Calculated properties

Task: estimate the r²SCAN result for a Ga atom (bonded to 4 O; 3.98 Å from the defect) at an O vacancy holding one H (charge -1; as H on metal; the missing O was bonded to 1 Ga and 3 Zn; nearest metals Zn at 2.0 Å, Ga at 2.2 Å, Zn at 2.5 Å, Zn at 2.5 Å and Zn at 2.7 Å) in amorphous InGaZnO4 of low density (5.53 g/cm³) (remark: not checked against measurements; a learned potential made the glass; it may ionize in a larger cell; metals trap two of the electrons, and in HSE06 such forms are almost never as stable as charge +1; without the cell's charged background, about 0.2 eV higher per unit of positive charge; with the core hole its sign may differ).
Answer: initial-state gallium 1s core-electron binding energy minus its mean value in the film without defects 0.28 eV and Ga 1s binding energy shift in the initial-state approximation, relative to the same atom without the defect 0.24 eV

Task: estimate the transition-state theory on RPBE//r2SCAN+rVV10 result for the reaction O-SiH3* + N2O → O-SiH2(OH)* + N2 (oxidant's insertion; following O-H* + SiH3(NiPr2) → O-SiH3* + HNiPr2; the grafted Si is bonded to one O of the surface) on α-cristobalite SiO<sub>2</sub>(101) with 4.9 Q3 silanols (single Si-OH) per nm² (surface supercell of 1.63 nm²) (remark: not checked against measurements).
Answer: common logarithm of the barrier-crossing frequency per free site, in s⁻¹, from the gas at 1 Torr and 100 °C -23.5, common logarithm of the barrier-crossing frequency per free site, in s⁻¹, from the gas at 1 Torr and 200 °C -17.8, common logarithm of the barrier-crossing frequency per free site, in s⁻¹, from the gas at 1 Torr and 300 °C -14.1 and common logarithm of the barrier-crossing frequency per free site, in s⁻¹, from the gas at 1 Torr and 400 °C -11.4